Computed values

formula & symmetry & case & theory & remark & result \\
\hline
CH3CH2CH2CH2* → CH3CH2CH2CH* + H* on Si-terminated HfSi(210) (b < c < a) & - & - & rev-vdW-DF2 & - & transition-state C–H bond length for the bond being broken 1.61 angstrom; rigid-slab imaginary frequency at the first-order saddle point, given as a positive number 848 cm-1; net adsorbate charge at the transition state from Bader analysis -1.22 e; zero-point energy contribution to the forward activation barrier -0.16 eV \\
amorphous In-Zn-O with In:Zn = 1:3 & - & O atom (bonded to 1 In and 3 Zn at 1.91 to 2.19 Å), defect-free, quenched sample 6 & HSE06 on r2SCAN geometries & such values missed their lab check; a learned potential made the glass & ¹⁷O QCC (C_Q) 2.22 MHz \\
gaseous MoCl4(thf)2⁺ & - & cation of: tetrachlorobis(tetrahydrofuran)molybdenum & ωB97M-V//ωB97X-D3(BJ) & - & spin degeneracy of the electronic ground state 2 \\
H-covered InN(0001)-2×2 with N adatoms & - & reaction CH3(g) + H* → CH4(g) (abstraction by a radical) at a surface N adatom, 1.30 nm² cell & HSE06-D3(BJ)//r2SCAN+rVV10 & r2SCAN+rVV10 missed its lab check on barriers; a higher saddle may lie on the way; the barrier may be largely the molecule's release from another site & transition state energy with respect to the isolated reactants 0.31 eV; ΔE‡_rev (adsorbed products) 0.32 eV \\
orthorhombic zirconium monosilicide (ZrSi) & Cmcm, orthorhombic & one added atom of zirconium, having taken the site of one Si, which it pushed off & r2SCAN + defect scattering theory & not checked against measurements; may not be converged with the cell's size; less reliable, as a host atom has left its site & orientationally averaged specific residual resistivity (dilute limit) 71.9 μΩ cm per at.%; a-axis residual resistivity per atomic percent in the dilute limit 79.8 μΩ cm per at.%; b-axis residual resistivity per atomic percent in the dilute limit 75.3 μΩ cm per at.%; c-axis residual resistivity per atomic percent in the dilute limit 60.6 μΩ cm per at.% \\
InGaZnO4 in non-crystalline form & - & one Ne atom, at one cell's bottleneck, in a ring of 2 Ga, 2 In, 1 Zn and 5 O atoms, centred 1.46 Å from the nearest atom of the undisturbed glass, closest contact Ne to O 2.22 Å & r2SCAN+rVV10 & not checked against measurements; a learned potential made the glass; bonds of the glass change; the top is approximate, as no saddle converged & Ea for permeation (highest transition state on the easiest route through the glass vs. the free gas) 2.41 eV; percolation barrier for diffusion through the glass, measured from the deepest site 2.13 eV; zero-point energy correction to the permeation barrier 0.04 eV \\
GeSe2 in non-crystalline form & - & reaction Se-Se + H2 → Se-H + H-Se of one molecule with one Se-Se bond, at one 2.41 Å bond picked for a low transition state, with the attacked Se bonded to 1 Ge and 1 Se, and the leaving Se to 1 Se and 1 Ge at an angle of 96° to the bond & PBE0-D3(BJ) on r2SCAN+rVV10 geometries & barely checked against measurements; a learned potential made the glass; probably about 0.2 eV too low, to judge by coupled cluster on molecules & energy of the activated complex relative to the free gas and the bare glass 1.50 eV; activation barrier ΔE‡ referenced to the molecule's most stable precursor state at the bond 1.43 eV \\
aqueous cleavage of the Si-C bond of Si(OH)2F-CH2SiH3 (a cluster model of SiC or SiCO) by water (helped by ethylenediamine) & - & 3 further explicit waters, etchant at 1 mol/L, associative path & r2SCAN-D4/SMD//B3LYP-D4 & this method missed its lab check & Gibbs free energy of the reactant complex relative to the separated reactants at 25 °C -9.7 kJ mol⁻¹; G_rel of the 1st TS (Si–O formation with 2-fold H transfer, 25 °C, separated reactants as reference) 30.7 kJ mol⁻¹; Gibbs free energy change for forming the intermediate adduct from the separated reactants at 25 °C 25.3 kJ mol⁻¹; free energy of the second transition state (Si–C bond breaking, 2 hydrogen transfers) with respect to the isolated reactants at 25 °C 106.2 kJ mol⁻¹; Gibbs free energy of the product complex relative to the separated reactants at 25 °C -92.7 kJ mol⁻¹ \\
bare (1-102)-oriented α-Al2O3 substrate & - & ordered monolayer of the amine C8H19N (R-NH2 → RNH2*, R = octyl), 4.11 molecules per nm², 1 per cell & BEEF-vdW on rev-vdW-DF2 geometries & this kind of calculation missed its lab check; such changes were mostly too negative & work function change upon coating (vacuum level shift, no band bending) -2.17 eV \\
As-doped ZnO (P63mc, 2.78% of Zn sites substituted, 1.2×10²¹ cm⁻³) & - & periodic array of neutral dopants, at the undoped r2SCAN lattice, site symmetry m, no spin-orbit coupling & TASK on r2SCAN geometries & not checked against measurements; another form is close in energy, and other methods may prefer it & doping-induced valence band edge shift (aligned at the host cores) 0.006 eV; Bloch spectral weight of the VB edge 81 %; As contribution to the valence band maximum 0.1 %; conduction-band shift ΔEc relative to the undoped crystal, aligned at the host cores 0.167 eV; spectral weight PKm(k) of the conduction band edge state 85 %; As contribution to the conduction band minimum 4.1 % \\
the reaction NiCp(NO)* + O* → Ni(NO)* + cyclo[CH(O)CHCHCHCH]* on Ni(111) & - & - & harmonic transition-state theory on rev-vdW-DF2 & this method missed its lab check on barriers; a ligand is bound by another atom than usual; the barrier may be too low, as DFT didn't follow the whole path; only an estimate, as no saddle converged & log10 of the site-normalized backward rate constant in s⁻¹ at unit coverages, 300 °C 4.3 \\
(01-12) GaF3 with one additional GaF3 unit & - & reaction Ga* + 3 F* + SiBr4(g) → GaF2Br(g) + SiFBr3(g) at the added Ga atom (originally bonded to 6 F), 2.01 nm² cell & HSE06-D3(BJ)//r2SCAN+rVV10 & r2SCAN+rVV10 missed its lab check on which materials etch & overall reaction energy per removed atom 1.45 eV \\
Cl-capped Si(111) with Cl bonded 1:1 to the top-layer Si atoms & - & F atom (bonded to Si of the surface; F-surface Si 1.64 Å) of reacted F2 (split into 2 × F (on Si)), coverage 0.87 per nm² & PBEsol ΔSCF on r2SCAN+rVV10 geometries & other products may be lower & F 1s binding energy (referenced to the vacuum level of the adsorbate-free surface, calibrated to one measured line) 691.42 eV \\
Ge monovacancy in the vicinity of the Si0.5Ge0.5(001)/SiO2 interface with Si0.5Ge0.5 epitaxially strained to Si & - & 9.1 Å into the Si0.5Ge0.5 from interface 2, at a site bonded to 2 Ge + 2 Si & hybrid DFT (HSE06) & one site in one model; one charge is only metastable; this method missed its lab check & vertical charge transition level above the Si0.5Ge0.5 VBM (charge +1 → 0) -0.12 eV; energy gained by relaxing the defect in charge state 0 from the geometry of charge state +1 0.23 eV; configuration-coordinate difference ΔQ between the +1 and 0 charge states 6.9 amu^½ Å \\
cadmium-doped GaAlAs2 (P-4m2) with [Cd_Al] = 1.4×10²¹ cm⁻³ (12.5% of that sublattice) & - & ordered alloy, periodic array of neutral dopants, at the undoped r2SCAN lattice, no spin-orbit coupling & TASK on r2SCAN geometries & the same calculation in HSE06 missed its lab check & rigid-band optical effective mass of the undoped host along the c axis at the same hole density 0.503 m₀; Drude optical mass transverse to c for the rigid valence bands of the undoped host with the same number of holes 0.503 m₀ \\
H diffusion along the Σ5 (210)[001] symmetric tilt grain boundary in fcc Cu & - & - & RPBE & the same calculation in r2SCAN missed its lab check & H interstitial migration barrier along [001] 0.15 eV; H interstitial migration barrier along [1-20] 0.29 eV \\
β-Si3N4(10-10) with 4.5 NH2 and 4.5 NH per nm² & - & C atom (bonded to 3 H and In; C-In 2.19 Å) of intact adsorbed InMe3, coverage 0.76 per nm² & r2SCAN+rVV10 & - & d_C-H 1.09 angstrom; height relative to the topmost heavy atom of the surface before adsorption 3.3 angstrom \\
amorphous SiO2 with one OH group to six Si (modelled as Si36O75H6) & - & reaction Si-OH + CH3OH → Si-OCH3 + H2O of one molecule with one Si-OH bond, at one 1.61 Å bond picked as typical, with the attacked Si bonded to 4 O, and the leaving O to 1 H and 1 Si at an angle of 123° to the bond & rev-vdW-DF2 on r2SCAN+rVV10 geometries & not checked against measurements; the glass is a bond-switching model; other bonds change too & ΔE(free molecule + empty glass → pre-reaction complex) -0.63 eV \\
amorphous In-Ga-O with In:Ga = 1:1 & - & O atom (neighbours Ga at 1.87 Å (which has 4 O), In at 2.00 Å (4 O), In at 2.25 Å (5 O); 2.16 Å from the defect) at an O vacancy (charge +2; the missing O was bonded to 3 In and 1 Ga; nearest metals In at 2.3 Å, Ga at 2.4 Å, In at 2.6 Å, In at 2.8 Å and In at 3.8 Å) & r2SCAN ΔSCF & not checked against measurements; a learned potential made the glass; without the cell's charged background, about 0.2 eV higher per unit of positive charge & O 1s BE shift vs. mean O BE of the defect-free film 0.57 eV \\
O vacancy holding one H in amorphous In-Si oxide (In:Si = 5:1) & - & - & DFT (r2SCAN) & a learned potential made the glass; not checked against measurements; leaves out levels buried in the valence band; some of its traps are shallow in r2SCAN, and may ionise in a larger cell & standard deviation over sites of the occupied Kohn-Sham defect level, charge -1 0.27 eV \\
clean ZrN(100) surface after uptake of 14.3 O atoms/nm² & - & removal of one surface atom as Zr(g), 0.84 nm² cell & RPBE//r2SCAN+rVV10 & not checked against measurements; a rebuilt layer, which a real surface needn't reach; an upper bound; the slab may be too thin & ΔE_removal at the most favorable site found, with any ligands drawn from the surface 10.50 eV \\
hydrogenated amorphous silicon, with 10% H (modelled as H12Si108) & - & reaction Si-Si + HCl → Si-Cl + H-Si of one molecule with one Si-Si bond, mean over 3 typical bonds & rev-vdW-DF2 on r2SCAN+rVV10 geometries & the same calculation in r2SCAN+rVV10 missed its lab check on reaction energies; a learned potential made the glass; some cells of the glass have a lower form; many such bonds gave no path; at some sites the attacked bond doesn't fully break & net reaction energy E_rxn (reference: molecule in vacuum and empty glass matrix, negative values favorable) 0.31 eV \\
insertion channel of the gas-phase SiCl2 + YCl3 reaction leading to Y(SiCl3)Cl2 & - & - & collision-limit rate theory on PW6B95-D3(BJ)//ωB97X-D3(BJ) & the same calculation in ωB97M-V missed its lab check on rates; no saddle was found, and the real rate may be far lower; a species has a lower isomer; may be far slower at low pressure; the bond is only partly broken in the product & upper limit to log₁₀ k at 100 °C (high-pressure limit, k in cm³ molecule⁻¹ s⁻¹) -9.6; upper limit to log₁₀ k at 200 °C (high-pressure limit, k in cm³ molecule⁻¹ s⁻¹) -9.5; upper limit to log₁₀ k at 300 °C (high-pressure limit, k in cm³ molecule⁻¹ s⁻¹) -9.5; upper limit to log₁₀ k at 400 °C (high-pressure limit, k in cm³ molecule⁻¹ s⁻¹) -9.4 \\
m-hafnium dioxide & - & vacancy-Si pair (V(O)–Si(Hf)), on the O site with 3 Hf neighbours at a mean 2.08 Å, net spin 0 μB at charge -2 and 1 μB at charge -3, in a metastable form at charge -2 & hybrid DFT (HSE06) & it has rearranged away from the named sites; one charge is never the lowest (negative U); such values missed their lab check & reorganization energy in charge state -2, from the optimized geometry of charge state -3 1.21 eV; Huang-Rhys parameter for charge state -2, from the relaxed geometry of charge state -3 28; ħω_eff, charge state q = -2, along the -2/-3 configuration coordinate 38 meV; ħω_eff, charge state q = -3, along the -2/-3 configuration coordinate 32 meV \\
[Mn(C5H7O2)(H2O)4]²⁺ complex in water & - & octahedral, quintet, ligand bound by 2 carbonyl O; ligand, in any protonation state: acetylacetonate & ωB97M-V/SMD//B3LYP-D4 with 12 explicit outer waters & - & summed IAO partial charge of the outer waters 0.56 e \\
amorphous In-Ga-Zn oxide (In:Ga:Zn = 2:1:3) & - & O atom (bonded to 1 In, 1 Ga and 1 Zn; to 2 In, 1 Ga and 1 Zn without the defect; 2.98 Å from the defect) at an O vacancy (charge +2; the missing O was bonded to 2 In and 1 Zn; nearest metals Zn at 2.4 Å, Zn at 2.6 Å, In at 2.7 Å, In at 3.0 Å and In at 3.1 Å) & HSE06 on r2SCAN geometries & such values missed their lab check; a learned potential made the glass & ¹⁷O QCC (C_Q) 4.01 MHz \\
bare Au(111) & - & ordered monolayer of the alcohol C10H5F17O (R-OH → RO* + ½ H2, R = 1H,1H,2H,2H-perfluorodecyl), 3.43 molecules per nm², 1 per cell & optB88-vdW on rev-vdW-DF2 geometries & this kind of calculation missed its lab check; such changes were mostly too negative; noisy by about 0.05 eV; without the herringbone reconstruction & work function difference (coated minus uncoated) 1.00 eV \\
α-quartz SiO2(10-10) with 7.6 vicinal silanols per nm² & - & band of the O-H stretch of hydrogen-bonded OH bonded to Si (the higher in wavenumber of 2 such; one mode per cell) at the reacting site after the step O-H* + HfCl4 → O-HfCl3* + HCl, 1.3 nm² cell & DFT (PBEsol) & not checked against measurements; the product may have lower forms; rough, from few k-points & infrared intensity per cell, sum of the two in-plane polarizations 1900 km/mol \\
amorphous In-Zn-O with In:Zn = 5:1 & - & O atom (bonded to 3 In and 1 Zn; 2.74 Å from the defect) at interstitial H (charge -1; as a hydroxyl; nearest metals Zn at 2.6 Å, In at 2.6 Å, In at 2.7 Å, In at 2.8 Å and In at 2.8 Å) & HSE06 on r2SCAN geometries & such values missed their lab check; a learned potential made the glass; it may ionize in a larger cell; metals trap two of the electrons, and in HSE06 such forms are almost never as stable as charge +1; includes a lasting rearrangement of the glass & ¹⁷O QCC (C_Q) 2.73 MHz \\
fragmentation of surface-bound [Al(CH3CH(CH2)CH3)2(acac)] into Al(CH3CH(CH2)CH3)2 and acac adsorbates on the aluminum/ruthenium-terminated (110) facet of RuAl & - & acac: acetylacetonate & optB88-vdW//rev-vdW-DF2 & this method puts whole depositions too far uphill & ΔE_rxn (species adsorbed separately) 0.36 eV \\
the gas-phase dissociation MgCp(vinyl) → Mg(vinyl) + Cp & - & - & r2SCAN-D4//ωB97X-D3(BJ) & not checked against measurements & bond strength (BDE, 0 K) 3.48 eV \\
cubic InAl3P4 & P-43m, cubic & Co-on-Al substitution (Co(Al)), an ordered alloy & DD-RSH-CAM & this method missed its lab check on levels & emission FWHM at 300 K for electron capture in charge state 0 0.24 eV \\